Task: estimate the r2SCAN result for rhombohedral Cd₄ZnTe₅(11-20) surface [R3m, no. 160] (6.8 Å thick film).
Answer: mean NN distance 2.738 Å, z_max − z_min of the slab's atomic positions 5.050 Å and separation of the closest pair of atoms 2.585 Å

Task: estimate the LDA result for orthorhombic SnHfS₃(010) surface [Pnma, no. 62] (3.7 Å thick film).
Answer: mean NN distance 2.400 Å, z_max − z_min of the slab's atomic positions 2.876 Å and separation of the closest pair of atoms 2.343 Å

Q: What does PBEsol give for rhombohedral InAlPAs(11-20) surface [R3m, no. 160] (16.3 Å thick film)?
A: The mean NN distance is 2.443 Å, the z_max − z_min of the slab's atomic positions is 15.29 Å and the separation of the closest pair of atoms is 2.350 Å.

Task: estimate the LDA result for orthorhombic PdNiGeSi(010) surface [Pmc2₁, no. 26] (5.9 Å thick film).
Answer: mean NN distance 2.327 Å, z_max − z_min of the slab's atomic positions 4.593 Å and separation of the closest pair of atoms 2.298 Å

Task: estimate the PBEsol result for monoclinic Nb₂Cr₂CN(010) surface [P2₁/m, no. 11] (9.1 Å thick film).
Answer: mean NN distance 2.014 Å, z_max − z_min of the slab's atomic positions 7.762 Å and separation of the closest pair of atoms 1.898 Å

Q: What does PBE give for the (10-10) surface of α-NaS [P-62m] (11.1 Å film)?
A: The mean NN distance is 2.474 Å, the z_max − z_min of the slab's atomic positions is 8.840 Å and the separation of the closest pair of atoms is 2.142 Å.

Q: What does PBEsol give for rhombohedral InGaPAs(11-20) surface [R3m, no. 160] (8.1 Å thick film)?
A: The mean NN distance is 2.429 Å, the z_max − z_min of the slab's atomic positions is 7.097 Å and the separation of the closest pair of atoms is 2.351 Å.

Q: What does r2SCAN give for the (001) surface of rock-salt RbF [Fm-3m] (11.5 Å film)?
A: The mean NN distance is 2.774 Å, the z_max − z_min of the slab's atomic positions is 8.441 Å and the separation of the closest pair of atoms is 2.767 Å.

Q: What does PBE+D3(BJ) give for a free-standing 2D crystal of monoclinic BiPTa₂O₄S₄ [Cm, no. 8] (1L)?
A: The mean NN distance is 2.068 Å, the thickness t measured between outermost atomic centres is 2.769 Å, the length of lattice vector a is 6.666 Å and the unit-cell parameter b is 12.93 Å.

Q: What does PBEsol give for cubic GaP(110) surface (5.8 Å thick film)?
A: The mean NN distance is 2.335 Å, the z_max − z_min of the slab's atomic positions is 4.269 Å and the separation of the closest pair of atoms is 2.320 Å.

Task: estimate the PBE result for monoclinic HfTiO₄(100) surface [C2/m, no. 12] (10.2 Å thick film).
Answer: mean NN distance 1.953 Å, z_max − z_min of the slab's atomic positions 8.574 Å and separation of the closest pair of atoms 1.892 Å

Task: estimate the PBEsol result for orthorhombic TiNbGe₂(010) surface [Cmmm, no. 65] (7.0 Å thick film).
Answer: mean NN distance 2.607 Å, z_max − z_min of the slab's atomic positions 4.721 Å and separation of the closest pair of atoms 2.594 Å